- Cs6OSe2 (P-3m1), P = 1 GPa: HSE06 average volume per atom 37.1 Å3/atom
- C4H11NO2Te (Pmn21), at 1.5 GPa: PET-OMAD-S+D3(BJ) (machine-learned potential) average volume per atom 8.0 Å3/atom